Simulation summary

When Y₄SiO₈ (space group C2/m, no. 12) (P = 1.5 GPa) is calculated with r²SCAN, the volume is 13.5 Å³ per atom.
When CuCN (space group R3m, no. 160) is calculated with r²SCAN+D3(BJ), the volume is 14.8 Å³ per atom.
When Zr₄Ti₂WBi (space group Amm2, no. 38) is calculated with GGA-PBEsol, the volume is 20.1 Å³ per atom.
We ran PET-OMat-S (machine-learned potential) on Y2Ni2Zn (space group Immm) and found that its volume is 18.5 Å³ per atom.
When Mo₂ZnC (space group R-3m, no. 166) is calculated with SevenNet-0 (machine-learned potential), the volume is 13.5 Å³ per atom.
When SrMg₂P₂O₈ (space group R3m, no. 160) is calculated with r²SCAN, the volume is 11.1 Å³ per atom.
When CsKSnF₆ (space group P312, no. 149) is calculated with GGA-PBEsol, the volume is 22.5 Å³ per atom.
We ran GGA-PBEsol on K₂SnHfSe₄ (space group P2/m, no. 10) (P2/m configuration, 46% heteroatomic pairs) and found that its volume is 27.4 Å³ per atom.